When a neutral Mo-on-W antisite in NbW2Mo5 (I4/mmm) (32-atom cell) is calculated with r²SCAN, the average DOS within approximately ±0.4 eV of the Fermi level is 0.473 states/eV per atom.

When Ge_Si[0] (next to 3 Ge, 3 Mo, 2 Si and 2 W) in orthorhombic WMoGe₂Si₂ (Amm2) (calculated in a cell of 36 atoms) is calculated with AM05, the average DOS within approximately ±0.4 eV of the Fermi level is 0.188 states/eV per atom.

We ran GGA-PBEsol on Y_Cu[0] in tetragonal YPt₂Cu (P4/mmm) (calculated in a cell of 32 atoms) (remark: doubtful) and found that its average DOS within approximately ±0.4 eV of the Fermi level is 0.261 states/eV per atom.

When Sr4Ca4La8In15Sn (R3m) is calculated with LDA, the average DOS within approximately ±0.4 eV of the Fermi level is 0.722 states/eV per atom.

When As_In in L12 Pt₃In (Pm3̄m) (doped with 25% arsenic) is calculated with HSE, the average DOS within approximately ±0.4 eV of the Fermi level is 0.453 states/eV per atom.

When Al_B in tetragonal ZrCo₂BSi (I4mm) (1/5 substitution) is calculated with GGA-PBEsol, the average DOS within approximately ±0.4 eV of the Fermi level is 0.562 states/eV per atom.

When Ga substituting for Al (site 2 of 2) in La9Al3N2 (P-3m1) (1 in 6) is calculated with GGA-PBEsol, the average DOS within approximately ±0.4 eV of the Fermi level is 0.899 states/eV per atom.

We ran WC on Sb_P[0] in monoclinic In₆P₂As₃Sb (P2/m) (calculated in a cell of 24 atoms) and found that its average DOS within approximately ±0.4 eV of the Fermi level is 0.462 states/eV per atom.

When monoclinic MgAg₈Sn₂ (C2/m) is calculated with GGA-PBEsol, the average DOS within approximately ±0.4 eV of the Fermi level is 0.271 states/eV per atom.

When Ca_La in tetragonal LaScZn₂ (P4/mmm) (1/8 substitution) is calculated with r2SCAN+D3(BJ)-ATM, the average DOS within approximately ±0.4 eV of the Fermi level is 0.814 states/eV per atom.

We ran SG4 on Lu_Ti in L10 TiAl (1/16 substitution) and found that its average DOS within approximately ±0.4 eV of the Fermi level is 0.910 states/eV per atom.

We ran vdW-DF2 on tetragonal TiW₂Mn (P4/nmm) and found that its average DOS within approximately ±0.4 eV of the Fermi level is 0.675 states/eV per atom.

We ran v2-sregTM on tetragonal Ni₄Si (I4/m) and found that its average DOS within approximately ±0.4 eV of the Fermi level is 1.174 states/eV per atom.

We ran LDA on I_Se (site 2 of 5) in triclinic Ti₂Sn₃Se₁₀ (P1̄) (1/20 substitution) and found that its average DOS within approximately ±0.4 eV of the Fermi level is 0.356 states/eV per atom.

We ran HSE on Ag7HgAl4 (P1) (close pair) and found that its average DOS within approximately ±0.4 eV of the Fermi level is 0.224 states/eV per atom.

When Bi substituting for Al in NiAs-type AlAs (P63/mmc) (1 in 18) is calculated with HSE (remark: doubtful), the average DOS within approximately ±0.4 eV of the Fermi level is 0.156 states/eV per atom.

When orthorhombic Mo₂P₃ (Amm2) is calculated with OFR2, the average DOS within approximately ±0.4 eV of the Fermi level is 0.221 states/eV per atom.

We ran HSE on P_C in tetragonal YC₂ (I4/mmm) (1/16 substitution) and found that its average DOS within approximately ±0.4 eV of the Fermi level is 0.209 states/eV per atom.

We ran r²SCAN on Pt_Co (site 1 of 2) in monoclinic Fe₅Co₃B₈ (Cm) (1/6 substitution) (remark: doubtful) and found that its average DOS within approximately ±0.4 eV of the Fermi level is 0.536 states/eV per atom, its spin polarization ratio near the Fermi energy is -28.90 %, its net spin magnetization integrated over the cell is 16.39 Bohr magnetons and its maximum atom-resolved spin moment is 2.238 Bohr magnetons.

When monoclinic La₄SbP₂Se (P2/m) is calculated with MS-PBEl, the average DOS within approximately ±0.4 eV of the Fermi level is 0.305 states/eV per atom.

When cubic TiCoNiZn (F4̄3m) is calculated with LDA, the average DOS within approximately ±0.4 eV of the Fermi level is 0.763 states/eV per atom.

When Bᵢ[0] in tetragonal W₂MnB₂ (P4/mbm) (calculated in a cell of 30 atoms) is calculated with r²SCAN (remark: not the ground state), the average DOS within approximately ±0.4 eV of the Fermi level is 0.382 states/eV per atom, the spin polarization ratio near the Fermi energy is -8.53 %, the net spin magnetization integrated over the cell is 13.48 Bohr magnetons and the maximum atom-resolved spin moment is 2.486 Bohr magnetons.

When Re_Ru in rutile-type RuO₂ (1/8 substitution) is calculated with BLYP, the average DOS within approximately ±0.4 eV of the Fermi level is 0.706 states/eV per atom, the spin polarization ratio near the Fermi energy is 0.17 %, the net spin magnetization integrated over the cell is 0.622 Bohr magnetons and the maximum atom-resolved spin moment is 0.647 Bohr magnetons.

We ran BEEF-vdW on hexagonal SrCuZn (P6̄2m) and found that its average DOS within approximately ±0.4 eV of the Fermi level is 0.591 states/eV per atom.